Computed values

CuPH$_2$Se$_4$ (space group P1) by r2SCAN → hole mass (at 17° from [111]) 0.92 m_e, hole mass (at 15° from [1−11]) 1.8 m_e, hole mass (at 5° from [1−1−1]) 3.0 m_e
CuNi$_4$InSe$_8$ (space group F$\bar{4}$3m) by r2SCAN → volume 19.9 Å³ per atom